Computed values

r2SCAN gives SiB in P63/mmc a 1/α at 30.4 nm (TDDFT) of 133.4 nm, a 1/α at 58.4 nm (TDDFT) of 17.6 nm, a R(30.4 nm) from TDDFT of 0.57 % and a R(58.4 nm) from TDDFT of 26.9 %.

r2SCAN+U gives the (100) surface of CuReO4 in I-4 a surface energy of 0.15 J m⁻².

r2SCAN+rVV10 gives As2Te3 in Pnn2 a net spin moment of 0.00 Bohr magnetons per atom.

HSE06 gives BaPbTi2O6 in P3m1 a computed band gap of 3.59 eV.

Eliashberg theory (on r2SCAN's linear response, with PBEsol's spin-orbit correction) predicts that Sc4Te4Se in C2/m has a λ⟨ω²⟩ (r2SCAN, with any SOC correction) of 110 meV² and an ω_log (r2SCAN, with any SOC correction) of 14.5 meV.

r2SCAN gives AlAuCa in Pnma a ratio of the two largest principal plasma energies (smaller/larger) of 0.92, a flat-surface solar absorptance of 37 %, a T_vis (daylight, 10 nm thick film) of 31 %, a plasmonic FOM (−Re ε/Im ε) at 633 nm of 0.31, a R(633 nm) of 52 % and a 633 nm reflectivity contrast between light polarizations of 20 points.

r2SCAN+rVV10 predicts that Bi2CaK2 in P4/mbm has an atomic volume of 38.6 Å³ per atom.

DD-r2SCANH with spin-orbit coupling predicts that InS in P63/mmc has a difference between the lowest direct and fundamental band gaps (E_dir − Eg) in DD-r2SCANH of 0.00 eV.